Computed values

When ordered Ge$_{0.5}$Sn$_{2.5}$N$_4$ [R-3m, #166] is calculated with PET-MAD-S 1.6 (machine-learned potential), the lowest zone-center optical phonon frequency (negative if imaginary) is 111.2 1/cm. When CSiTiV [R3m, #160] is calculated with MACE-MPA-0 (machine-learned potential), the lowest zone-center optical phonon frequency (negative if imaginary) is 159.8 1/cm. We ran WC on iron selenide [P6$_3$/mmc, #194] (at 3 GPa) (remark: doubtful) and found that its lowest zone-center optical phonon frequency (negative if imaginary) is 122.4 1/cm. We ran SevenNet-l3i5 (machine-learned potential) on ordered In$_{0.5}$Ga$_{0.5}$N [P3m1, #156] (+2% biaxial strain in the (0001) plane, other dimensions held) and found that its lowest zone-center optical phonon frequency (negative if imaginary) is 110.6 1/cm.